First-principles data

Formula; Symmetry; Case; Theory; Result
GeSb2S4; -; 2D sheet; DFT-PBE; "average nearest-neighbour interatomic distance 2.661 Å; thickness t measured between outermost atomic centres 10.15 Å; a 3.865 Å; average distance from the S site to its first coordination shell 2.816 Å"
AgAl; R-3m, No. 166; [0001] axis strained by +2.4%, remaining dimensions unchanged; DFT-PBE; "average nearest-neighbour interatomic distance 2.852 Å; shortest Ag–neighbor distance in the first coordination shell 2.852 Å; maximum distance from Ag to its first-shell neighbors 2.966 Å"
Nb2Ru3Co3; P-4m2, No. 115; [100] axis strained by +1%, remaining dimensions unchanged; DFT-PBEsol; "average nearest-neighbour interatomic distance 2.615 Å; shortest Nb–neighbor distance in the first coordination shell 2.599 Å; maximum distance from Nb to its first-shell neighbors 2.680 Å"
Sc3Y3AlN7; Cm, No. 8; constrained to the Sc3In3AlN7 lattice; DFT (r2SCAN); "average nearest-neighbour interatomic distance 2.179 Å; mean bond length between the Y site and its 6 nearest neighbours 2.324 Å"
CsBiMo2O8; P-3m1, No. 164; constrained to the CsInMo2O8 lattice; DFT (r2SCAN); "average nearest-neighbour interatomic distance 1.911 Å; mean bond length between the Bi site and its 6 nearest neighbours 2.295 Å"
ordered In0.5Sc0.25Al0.25N; P3m1, No. 156; constrained to the In2GaAlN4 lattice; DFT-PBEsol; "average nearest-neighbour interatomic distance 2.001 Å; mean bond length between the Sc site and its 4 nearest neighbours 2.043 Å"
GaNbTe2Se2; -; 2D sheet; DFT-PBE; "average nearest-neighbour interatomic distance 2.624 Å; thickness t measured between outermost atomic centres 3.321 Å; a 3.603 Å; average distance from the Te site to its first coordination shell 2.844 Å"
CdO; -; 2D sheet; DFT-PBEsol; "average nearest-neighbour interatomic distance 2.255 Å; thickness t measured between outermost atomic centres 2.436 Å; a 3.189 Å; mean bond length between the Cd site and its 3 nearest neighbours 2.255 Å"